Simulation summary

Al7 Ba2 Zn1 [P-4m2] by DFT (r2SCAN) -> ρ(300 K) 27.4 μΩ-cm
ordered TiVGe0.5Si0.5 [P4mm] by DFT (r2SCAN) -> average DOS within approximately ±0.2 eV of the Fermi level 0.537 states/eV per atom, isotropically averaged Drude plasma energy 3.788 eV, intraband plasma energy for polarisation parallel to the basal plane 4.151 eV, c-axis unscreened plasma energy 2.928 eV, (ρλ)_avg over directions 13.62 10⁻¹⁶ Ω m², basal-plane ρλ 11.86 10⁻¹⁶ Ω m²
KAgZn3O4 [Cm], +2.4% biaxial strain in the (010) plane by DFT-PBEsol -> lowest zone-center optical phonon frequency (negative if imaginary) -76.27 1/cm
Ag4 Sb1 Sn1 [P4/mmm] by AM05 -> mean atomic volume 19.4 Å³/atom
Mo1 V1 Zr2 [R-3m] by DFT (LDA) (remark: doubtful: it includes the strain energy of another functional's geometry) -> enthalpy of formation 0.11 eV/atom
Al1 In2 N2 Sb1 [P3m1] by HISS -> mean atomic volume 18.6 Å³/atom
Al1 Cu1 Nb1 [P4/nmm] by HISS -> calculated energy gap 0.00 eV
Cd2 Hg1 S3 [P63mc] by DFT (r2SCAN) -> enthalpy of formation -0.63 eV/atom
Ba1 Hf1 O6 Pb1 Zr1 [Cm] by DFT (r2SCAN) -> enthalpy of formation -3.18 eV/atom
AsSeCl [P3m1] by r²SCAN0 -> calculated energy gap 2.36 eV
Mg2ZnN2 [C2/m] by r²SCAN+D3(BJ) -> calculated energy gap 1.08 eV
Bi2S3 [P21/m] by DFT (r2SCAN) -> lowest zone-center optical phonon frequency (negative if imaginary) 40.26 1/cm
Pb4GeTe5 [Immm] by hybrid DFT (HSE06) -> calculated smallest direct gap 0.942 eV
Fr2MoOI5 [I4mm], -4.5% uniaxial strain along [110], other dimensions held by PBEsol+U (remark: not the ground state) -> maximum local spin moment 1.045 Bohr magnetons
Ba2SrCaO4 [P2/m], +5.4% shear strain between [100] and [010] by HSE06+BSE -> n_BSE(589 nm) 2.095
Cu1 In1 Sn1 [P4/nmm] by WC (remark: doubtful: it includes the strain energy of another functional's geometry) -> enthalpy of formation -0.03 eV/atom